DFT results

KCuO₂(010) (Cmcm) covered by LaCuO₂(112̄0) (R3̄m), lattice match 2 by r2SCAN+rVV10 => ideal work of separation 0.601 J m⁻², shortest distance across the interface 2.53 angstrom, interface dipole 2.20 eV
Mo(100) (Im3̄m) covered by Ti₄O₅(001) (I4/m) by r2SCAN+rVV10 => ideal work of separation 3.46 J m⁻², shortest distance across the interface 2.18 angstrom
Bi₂MoO₆(110) (Pca2₁) covered by ZrRh₃(100) (Pm3̄m) by r2SCAN+rVV10 (remark: this method failed a lab check: work of separation) => ideal work of separation 1.96 J m⁻²
Pna21 BeSiN2(100) on P42/mnm SnO2(101) by r2SCAN+rVV10 => ideal work of separation 3.31 J m⁻², shortest distance across the interface 1.60 angstrom, interface dipole -0.345 eV
Al₂O₃(112̄3) (R3̄c) covered by SeO₂(100) (P4₂/mbc) by r2SCAN+rVV10 => ideal work of separation 0.557 J m⁻², shortest distance across the interface 1.87 angstrom, interface dipole -1.58 eV
W(110)/MoN(101̄1) (δ-MoN structure) by r2SCAN+rVV10 => ideal work of separation 5.09 J m⁻², work of adhesion (capped at twice the metal surface energy) 5.09 J m⁻², θc 72.5 deg, interfacial separation 1.99 angstrom
Fm-3m Pt(111) on C2/m CuAl(001), fit 3 by r2SCAN+rVV10 => ideal work of separation 4.14 J m⁻², shortest distance across the interface 2.33 angstrom, ΔΦ (Pt relative to CuAl) 1.72 eV
BaCu₂S₂(100) (Pnma) covered by CrB(111) (Cmcm), lattice match 2 by r2SCAN+rVV10 (remark: this method failed a lab check: work of separation) => ideal work of separation 2.01 J m⁻²
LaZn(111) (Pm3̄m) covered by PrMg₂(111) (Fd3̄m) by r2SCAN+rVV10 => ideal work of separation 1.89 J m⁻², shortest distance across the interface 2.76 angstrom, ΔΦ (PrMg₂ relative to LaZn) -0.191 eV
TiO₂(110) (P4₂/mnm) covered by SrBi₂O₄(100) (C2/m) by r2SCAN+rVV10 => ideal work of separation 0.639 J m⁻², shortest distance across the interface 1.75 angstrom, interface dipole -2.16 eV
Im-3m Na(111) on Cmcm CaTi2O4(010), fit 4 by r2SCAN+rVV10 => ideal work of separation 1.01 J m⁻², shortest distance across the interface 2.29 angstrom, ΔΦ (Na relative to CaTi₂O₄) -1.35 eV
P21/c La2SiO5(10-1) on I4/mmm Sr4As2O(001) by r2SCAN+rVV10 => ideal work of separation 0.876 J m⁻², shortest distance across the interface 2.38 angstrom, interface dipole 0.0172 eV
BPO₄(100) (I4̄) covered by Ti₂AlN(0001) (P6₃/mmc) by r2SCAN+rVV10 (remark: this method failed a lab check: work of separation) => ideal work of separation 1.62 J m⁻²
I4/mmm In(001) on Cmmm Nb5B6(010) by r2SCAN+rVV10 => ideal work of separation 3.46 J m⁻², shortest distance across the interface 2.83 angstrom, ΔΦ (In relative to Nb₅B₆) -0.205 eV
Cu₂HgGeS₄(001) (I4̄2m) covered by MnAs(101̄0) (P6₃/mmc) by r2SCAN+rVV10 (remark: this method failed a lab check: work of separation) => ideal work of separation 0.555 J m⁻²
BaTe₂(112) (I4/mcm) covered by BeS(100) (F4̄3m), lattice match 3 by r2SCAN+rVV10 => ideal work of separation 0.899 J m⁻², shortest distance across the interface 2.39 angstrom, interface dipole 0.950 eV
BiOBr(001) (P4/nmm) covered by AgCuS(110) (Cmcm), lattice match 2 by r2SCAN+rVV10 => ideal work of separation 0.454 J m⁻², shortest distance across the interface 2.70 angstrom, interface dipole -0.790 eV
KDyS₂(101̄4) (R3̄m) covered by TiSi₂(021) (Cmcm), lattice match 2 by r2SCAN+rVV10 (remark: this method failed a lab check: work of separation) => ideal work of separation 0.603 J m⁻²
C2/c Ta2O5(100) on I-42d CuBSe2(103) by r2SCAN+rVV10 => ideal work of separation 0.563 J m⁻², shortest distance across the interface 1.94 angstrom, interface dipole -0.0313 eV
Cu(111) (Fm3̄m) covered by ErAs(100) (Fm3̄m), lattice match 3 by r2SCAN+rVV10 => ideal work of separation 1.90 J m⁻², shortest distance across the interface 2.40 angstrom, ΔΦ (ErAs relative to Cu) -0.861 eV
Fm-3m Pd(100) on I41/a SrZnF4(001) by r2SCAN+rVV10 (remark: this method failed a lab check: work of separation) => ideal work of separation 0.630 J m⁻²
Mg₂GeO₄(110) (Fd3̄m) covered by HoRh(110) (Pm3̄m) by r2SCAN+rVV10 (remark: this method failed a lab check: work of separation) => ideal work of separation 2.81 J m⁻²
Fm-3m Pt(100) on Im-3m Na(100) by r2SCAN+rVV10 => ideal work of separation 2.33 J m⁻², shortest distance across the interface 2.75 angstrom, ΔΦ (Pt relative to Na) 3.17 eV
CaF₂(111) (Fm3̄m) covered by Cr₃C(010) (Pnma) by r2SCAN+rVV10 (remark: this method failed a lab check: work of separation) => ideal work of separation 1.36 J m⁻²